r2SCAN+rVV10 predicts that WSe2 in P63/mmc (2H polytype, in tension along [10-10], other stresses relaxed) has a W-Se bond length (most elongated bond of this type) under a tensile strain of 12.5% of 2.653 Å, a W-Se bond length (most elongated bond of this type) under a tensile strain of 15% of 2.683 Å, a W-Se bond length (most elongated bond of this type) under a tensile strain of 17.5% of 2.716 Å, a W-Se bond length (most elongated bond of this type) under a tensile strain of 20% of 2.753 Å, a W-Se bond length (most elongated bond of this type) under a tensile strain of 22.5% of 2.794 Å and a W-Se bond length (most elongated bond of this type) under a tensile strain of 25% of 2.842 Å.
harmonic transition-state theory on RPBE//rev-vdW-DF2 predicts that decomposition of Zr(C2H4)F3* to ZrF3* + C2H4* on D0₂₃-structured (I4/mmm) ZrAl3(110) with Al termination (remark: the saddle has no imaginary mode on a rigid slab) has a log10 of the forward rate constant in s⁻¹ at 200 °C of 2.3, a log10 of the forward rate constant in s⁻¹ at 300 °C of 4.2, a log10 of the forward rate constant in s⁻¹ at 400 °C of 5.6 and a base-10 logarithm of the per-site reverse rate constant in s⁻¹ at 300 °C and unit coverages of 6.0.
r²SCAN predicts that the recoil ejection of SiO from the surface of bare β-Si3N4(10-10) after 2 N → 3 O substitution at 6.0 nm⁻² (kick along the outward normal to the group SiO as a whole with ligands that it shared with its neighbours, which has 3 Si-O and 1 O-Si bonds to the surface and whose Si lies 2.42 Å below the highest atom, 1.32 nm² cell at 0 K) has a mean silicon-oxygen bond length to the surface before the kick of 1.63 Å, a r(O–Si) of the bond to the substrate prior to the kick of 1.62 Å, a Si–O distance inside the group before the recoil kick of 1.61 Å, a pre-recoil total Bader charge of the fragment of 1.61 e, a QTAIM charge of the kicked Si atom prior to the kick of 3.24 e and an average Bader charge on the bonded O neighbours prior to recoil of -1.63 e.
r2SCAN+rVV10 predicts that the band of the symmetric C-H stretch of CH3 bonded to Si (3 modes per cell) at the reacting site after the step O-H* + SiMe3(NMe2) → O-SiMe3* + HNMe2 on TiN(111), with a full layer of O in the places of the next N, and H on one O in three (0.9 nm² cell) (remark: not checked against measurements; an idealized termination; the product may have lower forms) has a per-cell infrared absorption intensity for light polarized normal to the surface of 27 km/mol.
rev-vdW-DF2 gives the splitting of surface-bound CH3CH(CH3)NCHCH into surface-bound CH3CH(CH2)NCHCH and one hydrogen adatom on the nickel/silicon-terminated (010) face of NiSi (b the shortest axis, c the longest) a length of the breaking C-H bond in the transition state of 1.55 Å, an abs(ν_imag) at the TS, rigid slab of 731 cm-1, a net Bader charge of the adsorbate at the transition state of -1.49 e and a zero-point energy contribution to the forward activation barrier of -0.15 eV.
rev-vdW-DF2 gives Si-terminated hexagonal MoSi2(10-11) with subsurface interstitial N (the most weakly bound atom of an adsorbed layer of 9.8 N atoms/nm² (7 per cell), with the others left on the surface, most stable site up to 2.15 Å deep) (remark: this method missed its lab check on pure metals; the layer reconstructs the surface, and other reconstructions may be lower; a whole plane shifted sideways, so it may depend on the slab's size) an E − E(N on surface) of -0.03 eV.
HSE06 gives an In–Mg defect pair (In_{Ga}–Mg_{Ga}) in wurtzite gallium nitride (charge 0, spin 1/2, about C1 symmetry, nucleus: Ga with 4 N at 1.92 to 1.95 Å, 5.05 Å from the atom with the most spin) (remark: may not be the lowest state of this charge; the cell is far too small for this state; sensitive to the k-mesh; the isotropic part lacks core polarization) a Fermi contact term for ⁶⁹Ga of -34.2 MHz and a Ga-69 dipolar hyperfine constant A_dip (A∥ = A_iso + 2A_dip) of 1.58 MHz.
HSE06 gives a Ga dangling bond (backed by two As and one O) with Mg in place of the Ga near the interface of Al2O3 on cation-terminated In0.5Ga0.5As(001) (0.3 Å into the In0.5Ga0.5As from interface 2, the lower cation-terminated (001) face of In0.5Ga0.5As against Al2O3) (remark: one site in one model; the defect moves or rebonds away from this site) a total spin magnetisation in charge state 0 of 0.00 μB, a Mg–O bond length, the shortest bond of the Mg atom, in charge state 0 of 1.941 Å and a partial charge of the magnesium atom from intrinsic atomic orbitals, charge state 0 of 1.55 e.
r2SCAN with a full core hole gives an O atom (neighbours Ga at 1.87 Å (which has 4 O), Zn at 1.99 Å (4 O), Zn at 2.04 Å (4 O), Zn at 2.08 Å (4 O)) in a-GaZnO (Ga:Zn = 1:1) (defect-free, quenched sample 8, 1 eV broadening, energy scale calibrated to ZnO's measured peak) (remark: not checked against measurements; a learned potential made the glass) a maximum cross-section σ_max of the 1st of 2 O K-edge absorption peaks of 1.34 Mb and a peak absorption cross section at the oxygen K edge (2nd peak out of 2) of 0.84 Mb.
rev-vdW-DF2 predicts that the decomposition of CCCHCCC* to CCHCC* + C2* on the (110) face of IrAl terminated by both aluminum and iridium and carrying 15.6 Al adatoms per square nanometer (1.02 nm² cell) (remark: the barrier may be too high, as the path starts above the reactants' lowest state) has a stretched C–C distance of the dissociating bond in the transition state of 2.04 Å, an abs(ν_imag) at the TS, rigid slab of 342 cm-1 and a zero-point energy contribution to the forward activation barrier of -0.09 eV.
DD-PBE0 on HSE06 geometries gives a Te–Zn defect pair (Te_{Si}–Zn_{Si}) in diamond cubic silicon in Fd-3m (charge +1, spin 1/2, about Cs symmetry, nucleus: Si with 3 Si at 2.32 to 2.36 Å and 1 Zn at 2.39 Å, with the most spin, mean of 2 alike) (remark: probably depends on the cell's size) a net spin within the atom's Voronoi cell of 0.113 electrons.
DD-r2SCAN gives a Zn-for-Ti substitution in antiferrodistortive strontium titanate (net spin 1 μB at charge -1 and 0 μB at charge -2) (remark: one charge is never the lowest (negative U); depends on the cell's size; may include a distortion of the host itself; such values missed their lab check) a vertical emission energy for recombination of a conduction band electron with the defect in charge state -1 of 1.81 eV and a Franck-Condon photoionization energy for hole release from charge -1 of 1.94 eV.